With MEAM (force field), we obtain for Cr2Fe (No. 69) a shear modulus (Hill average) of 95.25 GPa, a Young's modulus (Hill average) of 244.2 GPa, a Poisson's ratio (Hill average) of 0.282, a longitudinal speed of sound in a polycrystal of 6.491 km/s, a transverse speed of sound in a polycrystal of 3.577 km/s and an elastic Debye temperature of 520.1 K.
With DFT (LDA), we obtain for Li2MnCl4 (No. 121) a shear modulus (Hill average) of 5.86 GPa, a Young's modulus (Hill average) of 15.87 GPa, an elastic constant C11 of 20.39 GPa, an elastic constant C12 of 15.24 GPa, an elastic constant C13 of 16.94 GPa and an elastic constant C33 of 25.61 GPa.
With PET-OMat-S (machine-learned potential), we obtain for Hf3Cr5 (No. 65) a shear modulus (Hill average) of 52.06 GPa, a Young's modulus (Hill average) of 134.8 GPa, a Poisson's ratio (Hill average) of 0.294, a longitudinal speed of sound in a polycrystal of 4.172 km/s, a transverse speed of sound in a polycrystal of 2.252 km/s and an elastic Debye temperature of 296.5 K.
Calculations on Zr3Co2NiSi3 (No. 156) with MACE-MPA-0 (machine-learned potential) yield a shear modulus (Hill average) of 34.60 GPa, a Young's modulus (Hill average) of 95.57 GPa, an elastic constant C11 of 191.1 GPa, an elastic constant C12 of 110.5 GPa, an elastic constant C13 of 110.9 GPa and an elastic constant C33 of 163.1 GPa.
With DFT-PBEsol, we obtain for ordered MgS0.5Te0.5 (No. 122) a shear modulus (Hill average) of 14.45 GPa, a Young's modulus (Hill average) of 39.25 GPa, an elastic constant C11 of 57.23 GPa, an elastic constant C12 of 40.81 GPa and an elastic constant C13 of 41.03 GPa.
With SevenNet-0 (machine-learned potential), we obtain for Fe3PdPtNi7 (No. 47) a shear modulus (Hill average) of 60.26 GPa, a Young's modulus (Hill average) of 161.7 GPa, a Poisson's ratio (Hill average) of 0.341, a longitudinal speed of sound in a polycrystal of 4.918 km/s, a transverse speed of sound in a polycrystal of 2.413 km/s and an elastic Debye temperature of 354.7 K.
Calculations on AlRuO3 (Pm-3m) with MACE-MPA-0 (machine-learned potential) yield a shear modulus (Hill average) of 14.83 GPa, a Young's modulus (Hill average) of 43.14 GPa, an elastic constant C11 of 183.6 GPa, an elastic constant C12 of 142.8 GPa, an elastic constant C44 of 11.97 GPa and a Poisson's ratio (Hill average) of 0.454.
Calculations on AuCuS (No. 63) with PET-MAD-S 1.6 (machine-learned potential) yield a shear modulus (Hill average) of 20.01 GPa, a Young's modulus (Hill average) of 54.09 GPa, a Poisson's ratio (Hill average) of 0.352, a longitudinal speed of sound in a polycrystal of 3.171 km/s, a transverse speed of sound in a polycrystal of 1.516 km/s and an elastic Debye temperature of 191.6 K.
With SevenNet-l3i5 (machine-learned potential), we obtain for ordered Sc0.5In0.5N (No. 156) a shear modulus (Hill average) of 34.91 GPa, a Young's modulus (Hill average) of 93.81 GPa, an elastic constant C11 of 196.9 GPa, an elastic constant C12 of 122.5 GPa, an elastic constant C13 of 94.73 GPa and an elastic constant C33 of 81.21 GPa.
With PET-OMat-S (machine-learned potential), we obtain for CaLaIrAu (No. 38) a shear modulus (Hill average) of 26.60 GPa, a Young's modulus (Hill average) of 70.59 GPa, a Poisson's ratio (Hill average) of 0.327, a longitudinal speed of sound in a polycrystal of 3.304 km/s, a transverse speed of sound in a polycrystal of 1.676 km/s and an elastic Debye temperature of 191.5 K.
Calculations on Ru8Cu (I4/mmm) with PET-OMat-S (machine-learned potential) yield a shear modulus (Hill average) of 147.8 GPa, a Young's modulus (Hill average) of 373.7 GPa, an elastic constant C11 of 466.4 GPa, an elastic constant C12 of 126.2 GPa, an elastic constant C13 of 195.8 GPa and an elastic constant C33 of 403.2 GPa.
Calculations on Ta3Ru4Cu (Pmmm) with MACE-MPA-0 (machine-learned potential) yield a shear modulus (Hill average) of 96.83 GPa, a Young's modulus (Hill average) of 258.1 GPa, a Poisson's ratio (Hill average) of 0.333, a longitudinal speed of sound in a polycrystal of 5.281 km/s, a transverse speed of sound in a polycrystal of 2.645 km/s and an elastic Debye temperature of 356.9 K.
Calculations on Nb2Au4Cd3 (No. 164) with PET-MAD-S 1.6 (machine-learned potential) yield a shear modulus (Hill average) of 30.03 GPa, a Young's modulus (Hill average) of 83.30 GPa, an elastic constant C11 of 201.6 GPa, an elastic constant C12 of 106.6 GPa, an elastic constant C13 of 84.23 GPa and an elastic constant C33 of 164.2 GPa.
With MACE-MPA-0 (machine-learned potential), we obtain for PbMg4SSe4 (R3m) a shear modulus (Hill average) of 34.66 GPa, a Young's modulus (Hill average) of 86.96 GPa, an elastic constant C11 of 100.0 GPa, an elastic constant C12 of 37.46 GPa, an elastic constant C13 of 36.71 GPa and an elastic constant C33 of 109.7 GPa.
With MACE-MPA-0+D3(BJ) (machine-learned potential), we obtain for AlGaS2Se (No. 36) a shear modulus (Hill average) of 24.11 GPa, a Young's modulus (Hill average) of 60.56 GPa and a Poisson's ratio (Hill average) of 0.256.
With PET-OMat-S (machine-learned potential), we obtain for Ti4Pt5Al (No. 123) a shear modulus (Hill average) of 81.39 GPa, a Young's modulus (Hill average) of 213.0 GPa, an elastic constant C11 of 292.9 GPa, an elastic constant C12 of 104.6 GPa, an elastic constant C13 of 143.5 GPa and an elastic constant C33 of 304.9 GPa.
Calculations on Zn2AlNO2 (Cmc21) with SevenNet-0+D3(BJ) (machine-learned potential) yield a shear modulus (Hill average) of 57.30 GPa, a Young's modulus (Hill average) of 152.6 GPa, a Poisson's ratio (Hill average) of 0.331, a longitudinal speed of sound in a polycrystal of 6.826 km/s, a transverse speed of sound in a polycrystal of 3.430 km/s and an elastic Debye temperature of 506.2 K.
With PET-OMat-S (machine-learned potential), we obtain for Nb6FeRh (No. 200) a shear modulus (Hill average) of 81.79 GPa, a Young's modulus (Hill average) of 215.2 GPa, an elastic constant C11 of 371.9 GPa, an elastic constant C12 of 106.1 GPa, an elastic constant C44 of 58.46 GPa and a Poisson's ratio (Hill average) of 0.316.
With r²SCAN+rVV10, we obtain for SnO (Pca21) a shear modulus (Hill average) of 17.23 GPa, a Young's modulus (Hill average) of 40.53 GPa and a Poisson's ratio (Hill average) of 0.176.
With MACE-MPA-0 (machine-learned potential), we obtain for TiAuTl2 (No. 123) a shear modulus (Hill average) of 20.51 GPa, a Young's modulus (Hill average) of 55.94 GPa, an elastic constant C11 of 89.70 GPa, an elastic constant C12 of 53.67 GPa, an elastic constant C13 of 59.86 GPa and an elastic constant C33 of 92.20 GPa.
With PET-OMAD-S (machine-learned potential), we obtain for Mo2GaSi (No. 194) a shear modulus (Hill average) of 74.72 GPa, a Young's modulus (Hill average) of 196.2 GPa, an elastic constant C11 of 226.5 GPa, an elastic constant C12 of 147.6 GPa, an elastic constant C13 of 144.4 GPa and an elastic constant C33 of 244.8 GPa.
Calculations on In3Ga2N3Sb2 (Imm2) with SevenNet-0 (machine-learned potential) yield a shear modulus (Hill average) of 9.19 GPa, a Young's modulus (Hill average) of 25.64 GPa, a Poisson's ratio (Hill average) of 0.395, a longitudinal speed of sound in a polycrystal of 2.893 km/s, a transverse speed of sound in a polycrystal of 1.208 km/s and an elastic Debye temperature of 149.2 K.
Calculations on Y4CPb2 (No. 139) with SevenNet-l3i5 (machine-learned potential) yield a shear modulus (Hill average) of 17.79 GPa, a Young's modulus (Hill average) of 48.86 GPa, an elastic constant C11 of 120.4 GPa, an elastic constant C12 of 32.89 GPa, an elastic constant C13 of 35.75 GPa and an elastic constant C33 of 130.9 GPa.
Calculations on Lu3MnFeSb3O14 (R-3m) with PET-OMat-S (machine-learned potential) (remark: not the ground state) yield a shear modulus (Hill average) of 89.37 GPa, a Young's modulus (Hill average) of 226.2 GPa, an elastic constant C11 of 280.6 GPa, an elastic constant C12 of 99.72 GPa, an elastic constant C13 of 110.5 GPa and an elastic constant C33 of 247.7 GPa.
With DFT-HSE06, we obtain for TiRuCoAl (Pmmm) a shear modulus (Hill average) of 148.8 GPa, a Young's modulus (Hill average) of 364.7 GPa, a Poisson's ratio (Hill average) of 0.226, a longitudinal speed of sound in a polycrystal of 7.439 km/s, a transverse speed of sound in a polycrystal of 4.427 km/s and an elastic Debye temperature of 623.1 K.
Calculations on vacancy-ordered double perovskite Rb2SnCl6 (Fm-3m) (on the lattice of Cs2SnCl6) with PET-OMat-S (machine-learned potential) yield a shear modulus (Hill average) of 3.32 GPa, a Young's modulus (Hill average) of 7.87 GPa, an elastic constant C11 of 8.55 GPa, an elastic constant C12 of 2.00 GPa, an elastic constant C44 of 3.34 GPa and a Poisson's ratio (Hill average) of 0.187.
Calculations on ordered LiAl0.5Ga0.5S0.5Se1.5 (No. 1) with MACE-MPA-0 (machine-learned potential) yield a shear modulus (Hill average) of 18.75 GPa, a Young's modulus (Hill average) of 47.81 GPa, a Poisson's ratio (Hill average) of 0.275, a longitudinal speed of sound in a polycrystal of 4.196 km/s, a transverse speed of sound in a polycrystal of 2.337 km/s and an elastic Debye temperature of 272.6 K.
Calculations on CrTa4NbB6 (P2/m) with MACE-MPA-0 (machine-learned potential) yield a shear modulus (Hill average) of 180.4 GPa, a Young's modulus (Hill average) of 449.7 GPa, a Poisson's ratio (Hill average) of 0.247, a longitudinal speed of sound in a polycrystal of 6.950 km/s, a transverse speed of sound in a polycrystal of 4.030 km/s and an elastic Debye temperature of 587.7 K.
With DFT-PBEsol, we obtain for B3AlP4 (No. 38) a shear modulus (Hill average) of 98.41 GPa, a Young's modulus (Hill average) of 236.7 GPa, a Poisson's ratio (Hill average) of 0.203, a Vickers hardness (empirical estimate) of 14.86 GPa and a longitudinal speed of sound in a polycrystal of 9.758 km/s.
With SevenNet-l3i5 (machine-learned potential), we obtain for SrSbO3 (C2/m) a shear modulus (Hill average) of 42.39 GPa, a Young's modulus (Hill average) of 113.9 GPa, a Poisson's ratio (Hill average) of 0.343, a longitudinal speed of sound in a polycrystal of 5.542 km/s, a transverse speed of sound in a polycrystal of 2.708 km/s and an elastic Debye temperature of 369.0 K.
Calculations on V5RuSi2 (P-4m2) with PET-OMat-S (machine-learned potential) yield a shear modulus (Hill average) of 106.5 GPa, a Young's modulus (Hill average) of 271.8 GPa, an elastic constant C11 of 325.1 GPa, an elastic constant C12 of 157.8 GPa, an elastic constant C13 of 109.1 GPa and an elastic constant C33 of 420.0 GPa.
With DFT-PBEsol, we obtain for Ca4SbSe2Cl (No. 139) a shear modulus (Hill average) of 27.97 GPa, a Young's modulus (Hill average) of 69.06 GPa, an elastic constant C11 of 104.5 GPa, an elastic constant C12 of 15.79 GPa and an elastic constant C13 of 16.31 GPa.